Within r²SCAN, K3DySi2O7 (P63/mcm) is found to have an electron density of states mass of 0.57 m_e, an effective density of conduction states at 300 K of 1.1e+19 per cm³, a distance to the next conduction band of 0.53 eV, a hole mass of 2.2 m_e, a hole density of states mass of 2.5 m_e and an effective density of valence states at 300 K of 1e+20 per cm³.

Within r²SCAN+rVV10, KP2HS6 (C2/c) is found to have an electron density of states mass of 1.8 m_e, an effective density of conduction states at 300 K of 5.9e+19 per cm³, a distance to the next conduction band of 0.14 eV, a hole mass of 1.9 m_e, a hole density of states mass of 3.2 m_e and an effective density of valence states at 300 K of 1.4e+20 per cm³.

xenotime yttrium(III) phosphate (I41/amd) was studied in r²SCAN, where its electron density of states mass equals 4.4 m_e, its effective density of conduction states at 300 K equals 2.3e+20 per cm³, its distance to the next conduction band equals 0.02 eV, its hole mass equals 3.1 m_e, its hole density of states mass equals 4.2 m_e and its effective density of valence states at 300 K equals 2.1e+20 per cm³.

the potassium sodium hydride K2NaH3 (P-3m1) was studied in r²SCAN, where its electron density of states mass equals 1.4 m_e, its effective density of conduction states at 300 K equals 4e+19 per cm³, its distance to the next conduction band equals 1.02 eV, its hole mass equals 4.8 m_e, its hole density of states mass equals 13 m_e and its effective density of valence states at 300 K equals 1.2e+21 per cm³.

Within r²SCAN, the strontium cadmium zinc oxide SrCdZnO3 (P21/m) is found to have an electron density of states mass of 0.29 m_e, an effective density of conduction states at 300 K of 3.9e+18 per cm³, a distance to the next conduction band of 2.62 eV, a hole mass of 1.6 m_e, a hole density of states mass of 4.1 m_e and an effective density of valence states at 300 K of 2.1e+20 per cm³.

InRhTeO6 (P-31c) was studied in r²SCAN, where its electron density of states mass equals 0.37 m_e, its effective density of conduction states at 300 K equals 5.7e+18 per cm³, its distance to the next conduction band equals 1.74 eV, its hole mass equals 5.3 m_e, its hole density of states mass equals 15 m_e and its effective density of valence states at 300 K equals 1.4e+21 per cm³.

Bi2O3 (Pm) was studied in r²SCAN, where its electron density of states mass equals 2.0 m_e, its effective density of conduction states at 300 K equals 7.3e+19 per cm³, its distance to the next conduction band equals 1.81 eV, its hole mass equals 2.1 m_e, its hole density of states mass equals 2.1 m_e and its effective density of valence states at 300 K equals 7.8e+19 per cm³.

C20H12Cl2HgN2 (P2/c) was studied in r²SCAN+rVV10, where its electron density of states mass equals 7.1 m_e, its effective density of conduction states at 300 K equals 4.7e+20 per cm³, its distance to the next conduction band equals 0.00 eV, its hole mass equals 3.5 m_e, its hole density of states mass equals 5.2 m_e and its effective density of valence states at 300 K equals 3e+20 per cm³.

the magnesium zinc manganese oxide Mg6ZnMnO8 (P4/mmm) was studied in r²SCAN+U, where its electron density of states mass equals 0.36 m_e, its effective density of conduction states at 300 K equals 5.5e+18 per cm³, its distance to the next conduction band of its spin equals 2.12 eV, its hole mass equals 2.5 m_e, its hole density of states mass equals 6.6 m_e and its effective density of valence states at 300 K equals 4.3e+20 per cm³.

Within r²SCAN+rVV10, C10H16O2 (Cc) is found to have an electron density of states mass of 12 m_e, an effective density of conduction states at 300 K of 9.9e+20 per cm³, a distance to the next conduction band of 0.00 eV, a hole mass of 13 m_e, a hole density of states mass of 11 m_e and an effective density of valence states at 300 K of 9.3e+20 per cm³.

Within r²SCAN, the rubidium lead zirconium oxide Rb2PbZr3O8 (R3m) is found to have an electron density of states mass of 5.1 m_e, an effective density of conduction states at 300 K of 2.9e+20 per cm³, a distance to the next conduction band of 0.00 eV, a hole mass of 3.3 m_e, a hole density of states mass of 9.0 m_e and an effective density of valence states at 300 K of 6.7e+20 per cm³.

the cesium scandium fluoride Cs2ScF5 (P4/mmm) was studied in r²SCAN, where its electron density of states mass equals 9.3 m_e, its effective density of conduction states at 300 K equals 7.1e+20 per cm³, its distance to the next conduction band equals 0.00 eV, its hole mass equals 17 m_e, its hole density of states mass equals 10 m_e and its effective density of valence states at 300 K equals 8.2e+20 per cm³.

CsAcGeO4 (P21/m) was studied in r²SCAN, where its electron density of states mass equals 0.41 m_e, its effective density of conduction states at 300 K equals 6.7e+18 per cm³, its distance to the next conduction band equals 1.46 eV, its hole mass equals 3.2 m_e, its hole density of states mass equals 5.8 m_e and its effective density of valence states at 300 K equals 3.5e+20 per cm³.

the strontium calcium vanadium oxide SrCa2V2O8 (R-3) was studied in r²SCAN, where its electron density of states mass equals 11 m_e, its effective density of conduction states at 300 K equals 8.6e+20 per cm³, its distance to the next conduction band equals 0.08 eV, its hole mass equals 4.5 m_e, its hole density of states mass equals 14 m_e and its effective density of valence states at 300 K equals 1.3e+21 per cm³.

MgGa2Cl8 (C2/c) was studied in r²SCAN+rVV10, where its electron density of states mass equals 0.57 m_e, its effective density of conduction states at 300 K equals 1.1e+19 per cm³, its distance to the next conduction band equals 0.56 eV, its hole mass equals 6.4 m_e, its hole density of states mass equals 8.7 m_e and its effective density of valence states at 300 K equals 6.4e+20 per cm³.

CuTi2O2(PO4)2 (P21/c) was studied in r²SCAN, where its electron density of states mass equals 4.7 m_e, its effective density of conduction states at 300 K equals 2.6e+20 per cm³, its distance to the next conduction band of its spin equals 0.00 eV, its distance to the conduction bottom of the other spin equals 1.42 eV, its hole mass equals 10 m_e and its hole density of states mass equals 5.2 m_e.

Rb2NiHCl6 (C2/m) was studied in r²SCAN+U+rVV10, where its electron density of states mass equals 11 m_e, its effective density of conduction states at 300 K equals 8.9e+20 per cm³, its distance to the next conduction band of its spin equals 1.09 eV, its hole mass equals 3.6 m_e, its hole density of states mass equals 11 m_e and its effective density of valence states at 300 K equals 8.8e+20 per cm³.

Within r²SCAN, TlSc5S8 (C2/m) is found to have an electron density of states mass of 1.3 m_e, an effective density of conduction states at 300 K of 3.7e+19 per cm³, a distance to the next conduction band of 0.19 eV, a hole mass of 0.73 m_e, a hole density of states mass of 1.1 m_e and an effective density of valence states at 300 K of 2.7e+19 per cm³.

Within r²SCAN+rVV10, Rb2PaAt6 (Fm-3m) is found to have an electron density of states mass of 8.3 m_e, an effective density of conduction states at 300 K of 6e+20 per cm³, a distance to the next conduction band of its spin of 0.00 eV, a hole density of states mass of 19 m_e, an effective density of valence states at 300 K of 2.1e+21 per cm³ and a distance to the next valence band of its spin of 1.01 eV.

C3H3O3N2Br (P21/m) was studied in r²SCAN+rVV10, where its electron density of states mass equals 5.6 m_e, its effective density of conduction states at 300 K equals 3.3e+20 per cm³, its distance to the next conduction band equals 0.07 eV, its hole mass equals 3.0 m_e, its hole density of states mass equals 4.3 m_e and its effective density of valence states at 300 K equals 2.2e+20 per cm³.

Within r²SCAN, the yttrium silver selenide YAg3Se3 (R-3) is found to have an electron density of states mass of 0.17 m_e, an effective density of conduction states at 300 K of 1.8e+18 per cm³, a distance to the next conduction band of 1.49 eV, a hole mass of 0.68 m_e, a hole density of states mass of 3.0 m_e and an effective density of valence states at 300 K of 1.3e+20 per cm³.

YTi(PO4)2 (C2) was studied in r²SCAN+U, where its electron density of states mass equals 6.7 m_e, its effective density of conduction states at 300 K equals 4.3e+20 per cm³, its distance to the next conduction band of its spin equals 0.15 eV, its distance to the conduction bottom of the other spin equals 0.62 eV, its hole mass equals 7.2 m_e and its hole density of states mass equals 7.5 m_e.

the potassium iridium copper hydride K2IrCuH6 (P-3m1) was studied in r²SCAN, where its electron density of states mass equals 1.7 m_e, its effective density of conduction states at 300 K equals 5.5e+19 per cm³, its distance to the next conduction band equals 0.71 eV, its hole mass equals 3.0 m_e, its hole density of states mass equals 11 m_e and its effective density of valence states at 300 K equals 9.4e+20 per cm³.

Within r²SCAN, Mg3(AsO4)2 (trimagnesium diarsenate) (Cmce) is found to have an electron density of states mass of 0.41 m_e, an effective density of conduction states at 300 K of 6.6e+18 per cm³, a distance to the next conduction band of 1.82 eV, a hole mass of 2.9 m_e, a hole density of states mass of 8.2 m_e and an effective density of valence states at 300 K of 5.9e+20 per cm³.

SrMg2Bi2 (I4/mmm) was studied in r²SCAN+rVV10, where its electron density of states mass equals 0.59 m_e, its effective density of conduction states at 300 K equals 1.1e+19 per cm³, its distance to the next conduction band equals 0.37 eV, its hole mass equals 0.27 m_e, its hole density of states mass equals 1.2 m_e and its effective density of valence states at 300 K equals 3.2e+19 per cm³.

LiY3SiS7 (P63) was studied in r²SCAN, where its electron density of states mass equals 1.3 m_e, its effective density of conduction states at 300 K equals 3.7e+19 per cm³, its distance to the next conduction band equals 0.35 eV, its hole mass equals 2.4 m_e, its hole density of states mass equals 4.0 m_e and its effective density of valence states at 300 K equals 2e+20 per cm³.

Within r²SCAN, the thallium samarium fluoride TlSm2F7 (Cmmm) is found to have an electron density of states mass of 1.9 m_e, an effective density of conduction states at 300 K of 6.5e+19 per cm³, a distance to the next conduction band of 0.77 eV, a hole mass of 8.4 m_e, a hole density of states mass of 8.4 m_e and an effective density of valence states at 300 K of 6.1e+20 per cm³.

Within r²SCAN+rVV10, La4N2TeSe2 (C2/m) is found to have an electron density of states mass of 1.3 m_e, an effective density of conduction states at 300 K of 3.5e+19 per cm³, a distance to the next conduction band of 0.96 eV, a hole mass of 1.1 m_e, a hole density of states mass of 1.9 m_e and an effective density of valence states at 300 K of 6.6e+19 per cm³.

Within r²SCAN+rVV10, C10H11CdNO8 (P-1) is found to have an electron density of states mass of 5.5 m_e, an effective density of conduction states at 300 K of 3.2e+20 per cm³, a distance to the next conduction band of 0.12 eV, a hole mass of 18 m_e, a hole density of states mass of 15 m_e and an effective density of valence states at 300 K of 1.4e+21 per cm³.

KSn4(PO4)3 (R3c) was studied in r²SCAN, where its electron density of states mass equals 3.2 m_e, its effective density of conduction states at 300 K equals 1.4e+20 per cm³, its distance to the next conduction band equals 0.00 eV, its hole mass equals 5.9 m_e, its hole density of states mass equals 6.4 m_e and its effective density of valence states at 300 K equals 4.1e+20 per cm³.

Within r²SCAN+rVV10, Rb5AgPoO2 (P4/mmm) is found to have an electron density of states mass of 0.81 m_e, an effective density of conduction states at 300 K of 1.8e+19 per cm³, a distance to the next conduction band of 1.49 eV, a hole mass of 2.7 m_e, a hole density of states mass of 6.7 m_e and an effective density of valence states at 300 K of 4.3e+20 per cm³.

CsRb(NO3)2 (C2/c) was studied in r²SCAN, where its electron density of states mass equals 2.4 m_e, its effective density of conduction states at 300 K equals 9.3e+19 per cm³, its distance to the next conduction band equals 0.23 eV, its hole mass equals 14 m_e, its hole density of states mass equals 11 m_e and its effective density of valence states at 300 K equals 9.3e+20 per cm³.